Within transition-state theory on r2SCAN+rVV10, the reaction Si-N + NH3 → Si-NH2 + H-N of one molecule with one Si-N bond in amorphous SiCN:H with a hydrogen content of 21 at.% (simulation cell Si$_{46}$N$_{32}$C$_{26}$H$_{28}$) (at one 1.86 Å bond picked as typical, with the attacked Si bonded to 2 N and 2 C, and the leaving N to 3 Si at angles of 117° and 128° to the bond) (remark: not checked against measurements; the glass is a bond-switching model; other bonds change too; this glass's gap and easiest reactions may be those of defects; may be several orders of magnitude too high; a higher saddle may lie on the way; counted from a lower form of the glass; no tunnelling or back reaction) is found to have a log10 of the rate per bond in s⁻¹ (in equilibrium with the gas at 1 bar, 25 °C) of -41.5.
Within r2SCAN ΔSCF on r2SCAN+rVV10 geometries, a surface Hf atom (bonded to 6 O, and to O of the adsorbate; 0.9 Å below the adsorbate-free surface's top heavy atom; one of 3 alike) beside intact adsorbed Mo(CO)6 on bare m-HfO$_{2}$($\bar{1}$11) surface (coverage 0.76 per nm²) (remark: its lab check passed, but had no case like this; less sure for a transition metal in a compound) is found to have a core-level Hf 4f7/2 binding-energy shift (relative to the substrate's own line) of 0.06 eV, an initial-state part of the Hf 4f7/2 shift (relative to the substrate's own line) of 0.03 eV and a final-state (screening) part of the Hf 4f7/2 shift (relative to the substrate's own line) of 0.03 eV.
Within ωB97M-V//ωB97X-D3(BJ), gaseous SiH2(OMe)2 (name: dimethoxysilane) (remark: not checked against measurements) is found to have a vertical ionization energy of 10.64 eV and an adiabatic ionization energy of 9.90 eV.
Within HSE06 on r2SCAN geometries, Si-site-doped SiGe (F-43m) with 7.3×10²⁰ In atoms per cm³ (3.12% of that sublattice) (ordered alloy, periodic array of neutral dopants, at the undoped r2SCAN lattice, no spin-orbit coupling) (remark: this method missed its lab check) is found to have an optical effective mass (undoped host with as many holes in rigid bands) of 0.323 m_e and a unscreened plasma energy (undoped host with as many holes in rigid bands) of 1.77 eV.
a substitutional nitrogen impurity (N_O) in amorphous In-Ga-Zn-O of composition In:Ga:Zn = 3:1:2 (at an O site originally bonded to Ga at 1.95 Å, In at 2.08 Å, In at 2.19 Å, In at 2.27 Å, Fermi level at the conduction band minimum, against ½N2 and ½O2) was studied in r2SCAN (remark: a learned potential made the glass; not checked against measurements, and a related check on crystals missed; one site in one model), where its formation energy (charge +1) equals 4.65 eV and its formation energy (charge -1) equals 3.82 eV.
The reaction Si-H* + aniline → Si-NHPh* + H2 on Si(110) surface with each topmost Si atom capped by one hydrogen atom (1.25 nm² cell) was studied in HSE06-D3(BJ)//r2SCAN+rVV10 (remark: not checked against measurements), where its reaction energy (from the separated reactants to the adsorbed products) equals -0.49 eV, its reaction energy (from the separated reactants to the separated products) equals -0.41 eV and its desorption energy of the gaseous product equals 0.08 eV.
The reaction O-H* + SiH2(NEt2)2 → O-SiH2(NEt2)* + HNEt2 (first ligand exchange) on α-cristobalite SiO$_{2}$(101) with 4.9 Q3 silanols (single Si-OH) per nm² (1.63 nm² cell) was studied in rev-vdW-DF2//r2SCAN+rVV10 (remark: r2SCAN+rVV10 missed its lab check on barriers), where its activation barrier (from the adsorbed state) equals 0.30 eV, its transition-state energy (relative to the separated reactants) equals -0.66 eV, its reverse barrier (from the adsorbed products) equals 0.60 eV and its overall barrier (largest rise from any state to a later one, desorption included) equals 0.36 eV.
Within rev-vdW-DF2, Re on W's site beside O on Se's site in free-standing monolayer 2H-WSe2 (remark: such values missed their lab check) is found to have a transition level above valence band (+1/0) of 0.88 eV, a transition level below conduction band (+1/0) of 0.72 eV, a transition level relative to the vacuum level (+1/0) of -4.43 eV, a transition level above valence band (0/-1) of 1.64 eV, a transition level below conduction band (0/-1) of -0.04 eV and a transition level relative to the vacuum level (0/-1) of -3.68 eV.
gaseous CH3CH2CH2N(CH3)CH3 was studied in PBE0-D3(BJ), where its shortest C-H distance equals 1.090 Å, its longest C-H distance equals 1.11 Å, its C-C distance equals 1.52 Å, its shortest C-N distance equals 1.440 Å and its longest C-N distance equals 1.45 Å.
Within RPBE on r2SCAN geometries, Pd on the Ni site in orthorhombic nickel monosilicide (NiSi) (Pnma, No. 62) (remark: not checked against measurements) is found to have a solution energy (against bulk Pd and bulk Ni) of 0.18 eV.
the gas-phase reaction Se(iBu)2 → SeH(iBu) + Me2C=CH2 was studied in ωB97M-V//PBE0-D3(BJ) (remark: not checked against measurements), where its activation enthalpy at 298 K (one step) equals 288.6 kJ/mol, its Gibbs energy of activation at 298 K and 1 bar (one step) equals 283 kJ/mol, its Gibbs energy of activation at 500 K and 1 bar (one step) equals 279 kJ/mol and its Gibbs energy of activation at 700 K and 1 bar (one step) equals 275 kJ/mol.
The reaction In* + 3 F* + HBr(g) → In vacancy + InF2Br(g) + HF(g) at a top In atom (originally bonded to 3 O and 3 F) on F-covered bixbyite In$_{2}$O$_{3}$(111) with 3.4 F atoms per nm² (1.78 nm² cell) was studied in ωB97M-V//r2SCAN+rVV10 (remark: r2SCAN+rVV10 missed its lab check on which materials etch), where its overall reaction energy per atom removed equals 5.77 eV.
Within RPBE, Mo at the (20$\bar{2}$1)[1$\bar{2}$10] symmetric tilt grain boundary of hcp Ru (one solute atom per 0.72 nm²) (remark: the same calculation in r2SCAN missed its lab check) is found to have a segregation energy from a substitutional site in bulk Ru (negative if bound) (most stable site) of -0.19 eV.
Ge on the Zr site in monoclinic zirconia (P2$_{1}$/c, No. 14) (net spin 0 μB at charge 0 and 1 μB at charge -1) was studied in r2SCAN (remark: one charge is never the lowest (negative U); the host also self-traps holes; such values missed their lab check), where its emission width at 0 K (hole capture at charge -1) equals 0.48 eV.
the bond scission of adsorbed WO$_{2}$Br$_{2}$ that gives WO$_{2}$Br* and Br* on tungsten (110) was studied in rev-vdW-DF2 (remark: this method puts whole depositions too far uphill; a bond is so stretched that an adsorbate may be little more than its pieces), where its reaction energy (each species adsorbed separately) equals -0.23 eV.
the isolated neutral He–Sc diatomic system (lowest electronic state found, head-on collision, by centre-of-mass energy) was studied in scalar-relativistic MP2 (remark: not checked against measurements), where its distance of closest approach (at 1 eV) equals 1.786 Å, its distance of closest approach (at 3 eV) equals 1.426 Å, its distance of closest approach (at 10 eV) equals 1.121 Å, its distance of closest approach (at 30 eV) equals 0.838 Å, its distance of closest approach (at 100 eV) equals 0.553 Å and its distance of closest approach (at 300 eV) equals 0.3668 Å.